Calculations on AsSeCl (space group C2/m) (3 GPa) with optB88-vdW yield a volume of 23 Å³ per atom.
With r²SCAN, we obtain for Cs2KZrOH5 (space group I4mm) (under uniaxial strain of -0.5% in the [100] direction) a volume of 21 Å³ per atom.
With SCAN+rVV10, we obtain for Ba2Sc2O5 (space group P4/mmm) a volume of 16 Å³ per atom.
Calculations on MgYCu2Si2 (space group P-3m1) with GGA-PBEsol yield a volume of 16 Å³ per atom.
Calculations on SrOs2O6 (space group P-31m) with SOGGA11 yield a volume of 15 Å³ per atom.
With EAM (force field), we obtain for Ti3Mo2 (space group R-3m) a volume of 17 Å³ per atom.
Calculations on Rb2TeS2 (space group Cmc21) with HSE yield a volume of 34 Å³ per atom.
With PET-OMat-S (machine-learned potential), we obtain for W2Co (space group Cmmm) a volume of 14 Å³ per atom.